Computed values

[r2SCAN] V5Se2S2 (C2/m, no. 12), neutral vanadium on the Se site, 27-atom host supercell, chemical potentials taken from the elemental phases: formation energy = 3.28 eV
[PBEsol] MoRh (P4/mmm, no. 123): formation energy = -0.21 eV/atom
[PBEsol] (1 0 0) Pb4SnSe2Te3 surface (Imm2, no. 44), 8.9-Å-thick slab: electron affinity = 3.93 eV
[PBEsol] MgYRh4Sb2 (R-3m), (11-20) surface, 11.1 Å film: surface energy = 1.20 J/m2
[PBEsol] ordered Ta1.5Nb1.5Pt (R32, no. 155): lowest optical phonon at the zone centre (negative if imaginary) = 71.27 cm⁻¹
[r2SCAN] Ir3Si2 (P-3m1, no. 164), Mn_Ir center (11-fold site), 1 in every 18 substituted: substitution energy = 0.84 eV
[revTPSS] RbTe (P-62m, no. 189) (remark: doubtful: it includes the strain energy of another functional's geometry): formation energy = -0.91 eV/atom
[HSE06] Mn3B2 (P4/mbm, no. 127), neutral V_B center, calculated in a cell of 40 atoms: density of states within about 0.4 eV of the Fermi level = 0.443 states/eV per atom, spin polarisation near the Fermi level = -17.39 %, largest spin moment on one atom = 3.455 μB
[r2SCAN] Au5Ag6Sn (Immm, no. 71), neutral Au_Ag center (next to 4 Ag, 6 Au and 2 Sn), calculated in a cell of 36 atoms: mean outward shift of the defect site's first shell of neighbours = 0.004 Å, largest shift of a host atom = 0.039 Å
[PBEsol] (1 1 0) La5PtZn4 surface (P4/mmm, no. 123), 7.8-Å-thick slab (remark: doubtful: the cells may differ in a second way, such as a distortion that only some of them made, so their differences needn't come from the stated change): surface energy = 0.91 J/m2
[r2SCAN] (10-10) NiCu5 surface (P-3m1, no. 164), 4.3-Å-thick slab: surface energy = 1.92 J/m2
[AM05] MgLaPd (P-62m, no. 189): density of states within about 0.4 eV of the Fermi level = 0.755 states/eV per atom
[r2SCAN] CrV2WN4 (P-6m2, no. 187), neutral W_Cr center, calculated in a cell of 32 atoms: density of states within about 0.4 eV of the Fermi level = 0.482 states/eV per atom
[r2SCAN] PdSnSe2 (R-3m), (11-20) surface, 5.9 Å film: work function = 4.71 eV
[r2SCAN] Pd3In (Pm-3m, no. 221), Co_Pd center, 1 in every 24 substituted: density of states within about 0.4 eV of the Fermi level = 0.577 states/eV per atom, spin polarisation near the Fermi level = -7.30 %, net spin moment of the cell = 3.229 μB, largest spin moment on one atom = 2.329 μB
[PBEsol] Ag2ZnF5 (Cc), Hg substituting for Zn, 1 in 4: substitution energy = 2.58 eV
[HSE06] LaGa2 (P6/mmm, no. 191): density of states within about 0.4 eV of the Fermi level = 0.414 states/eV per atom
[HSE06] RuIr3 (P63/mmc), Ni substituting for Ir, 1 in 18: density of states within about 0.4 eV of the Fermi level = 0.866 states/eV per atom
[PBEsol] (0001) TaSn2 surface (P6222, no. 180), 7.4-Å-thick slab: density of states within about 0.2 eV of the Fermi level = 1.140 states/eV per atom
[PBEsol] (1 0 0) Ru2CuO6 surface (P42/mnm, no. 136), 4.5-Å-thick slab: work function = 6.22 eV
[HSE06] SnGe6 (Imm2, no. 44), As_Ge center (site 2 of 7), 1 in every 24 substituted (remark: doubtful: it includes the strain energy of another functional's geometry): substitution energy = 0.65 eV
[SOGGA] (1 0 0) Sr2Pt2Pd2P3 surface (I-4m2, no. 119), 8.3-Å-thick slab: calculated band gap = 0.00 eV
[PBEsol] LaFe4Al8 (I4/mmm, no. 139), neutral O_i center, calculated in a cell of 26 atoms: density of states within about 0.4 eV of the Fermi level = 0.587 states/eV per atom, spin polarisation near the Fermi level = -26.94 %, net spin moment of the cell = 10.75 μB, largest spin moment on one atom = 1.580 μB
[rev-vdW-DF2] HfZr2NbS8 (C2/m, no. 12), 2D form, 1 layer thick: formation energy = -1.47 eV/atom